First-principles data

Q: What does HSE (33% exact exchange) defect energies in mass action give for beryllium-doped GaAs with a dopant concentration of 10^19.9 cm⁻³, annealed at 350 °C after growth at 1000 °C, an anion share of 0.5 and a hydrogen partial pressure of 10^−3.5 bar?
A: The log10 p (cm^-3) is 19.90, the compensating charge density (log10 of the value in cm⁻³) is 17.04 and the chemical-potential supersaturation is -0.200 eV.

Q: What does VASP (PBEsol with hybrid band edges) give for Si with 30% Ge, doped with 10^18.7 cm⁻³ B, grown at 700 °C with 10^−2 bar of hydrogen, annealed at 475 °C?
A: The log10 p (cm^-3) is 18.70, the base-10 logarithm of the equilibrium solubility in cm⁻³ is 18.76 and the chemical-potential supersaturation is -0.0195 eV.

Task: estimate the DFT code (r2SCAN) result for SnSe:Na (N_Na = 10^18.7 cm⁻³, T_growth = 520 °C, anion share = 1).
Answer: log10 p (cm^-3) 20.06, acceptor ionization energy 0.00104 eV and chemical-potential supersaturation -0.370 eV

Task: estimate the VASP (PBEsol with hybrid band edges) result for WSe2, doped with 10^20.6 cm⁻³ Nb, grown at 1100 °C with anion share 0.55 and 10^0 bar of hydrogen.
Answer: log10 p (cm^-3) 20.57, base-10 logarithm of the equilibrium solubility in cm⁻³ 20.93 and chemical-potential supersaturation -0.187 eV

Task: estimate the HSE (33% exact exchange) defect energies in mass action result for SnS:Na (N_Na = 10^18.4 cm⁻³, T_growth = 375 °C, anion share = 1).
Answer: log10 p (cm^-3) 18.66, compensating charge density (log10 of the value in cm⁻³) 12.18, base-10 logarithm of the equilibrium solubility in cm⁻³ 19.35 and chemical-potential supersaturation -0.218 eV

Q: What does VASP (PBEsol with hybrid band edges) give for phosphorus-doped GaSe with a dopant concentration of 10^20.5 cm⁻³, annealed at 500 °C after growth at 850 °C, an anion share of 1 and a hydrogen partial pressure of 10^0 bar?
A: The log10 p (cm^-3) is 18.93, the compensating charge density (log10 of the value in cm⁻³) is 18.38 and the chemical-potential supersaturation is 0.557 eV.

Q: What does our DFT code (r2SCAN) give for AlSb-based alloy (GaSb fraction: 50%, dopant: Zn, doping level: 10^17.6/cm³, growth temp.: 500 °C, anion share: 0.55)?
A: The log10 p (cm^-3) is 17.53 and the chemical-potential supersaturation is -0.914 eV.

Task: estimate the VASP (PBEsol with hybrid band edges) result for CuI:Li (N_Li = 10^19.5 cm⁻³, T_growth = 350 °C, anion share = 0.8).
Answer: log10 p (cm^-3) 19.21 and acceptor ionization energy 0.150 eV

Task: estimate the HSE06 defect energies with mass action result for WS2:Nb (N_Nb = 10^19.8 cm⁻³, T_growth = 1100 °C, anion share = 0.76).
Answer: log10 p (cm^-3) 18.73, base-10 logarithm of the equilibrium solubility in cm⁻³ 20.63 and chemical-potential supersaturation -0.671 eV

Q: What does VASP (PBEsol) give for 10^20.7 cm⁻³ Ga-doped Ge after growth at 700 °C in 10^−2.5 bar of hydrogen followed by an anneal at 400 °C?
A: The log10 p (cm^-3) is 20.70, the acceptor ionization energy is 0.00790 eV and the base-10 logarithm of the equilibrium solubility in cm⁻³ is 20.83.

Task: estimate the HSE (33% exact exchange) defect energies in mass action result for zinc-doped GaSb with a dopant concentration of 10^17.8 cm⁻³, annealed at 400 °C after growth at 400 °C, an anion share of 0.6 and a hydrogen partial pressure of 10^−1 bar.
Answer: log10 p (cm^-3) 17.80, base-10 logarithm of the equilibrium solubility in cm⁻³ 20.28 and chemical-potential supersaturation -0.801 eV

Task: estimate the VASP (PBEsol) result for ZnSe:N (N_N = 10^15.87 cm⁻³, T_growth = 1000 °C, anion share = 0.45).
Answer: log10 p (cm^-3) 16.52, acceptor ionization energy 0.0820 eV, compensating charge density (log10 of the value in cm⁻³) 13.05 and chemical-potential supersaturation -0.458 eV

Task: estimate the VASP (PBEsol with hybrid band edges) result for 700 °C-annealed BAs with a BP content of 40% and beryllium doping of 10^17.3 cm⁻³ (growth conditions: 900 °C, anion share 0.5, 10^−1 bar hydrogen).
Answer: log10 p (cm^-3) 17.22 and chemical-potential supersaturation -0.694 eV

Task: estimate the VASP (PBEsol) result for Si, doped with 10^19.4 cm⁻³ Ga, grown at 1000 °C.
Answer: log10 p (cm^-3) 19.40

Q: What does HSE (33% exact exchange) defect energies with mass action give for ZnTe:P (N_P = 10^18 cm⁻³, T_growth = 900 °C, anion share = 0.4)?
A: The log10 p (cm^-3) is 17.87, the compensating charge density (log10 of the value in cm⁻³) is 13.58 and the chemical-potential supersaturation is -0.574 eV.

Q: What does VASP (PBEsol with hybrid band edges) give for 500 °C-annealed MoS2 with a WS2 content of 10% and tantalum doping of 10^20.7 cm⁻³ (growth conditions: 1100 °C, anion share 0.75, 10^−2 bar hydrogen) (remark: hydrogen from H2 or its compound with the anion, whichever gives it the lower chemical potential)?
A: The log10 p (cm^-3) is 20.70, the acceptor ionization energy is 0.192 eV, the base-10 logarithm of the equilibrium solubility in cm⁻³ is 20.59 and the chemical-potential supersaturation is 0.0781 eV.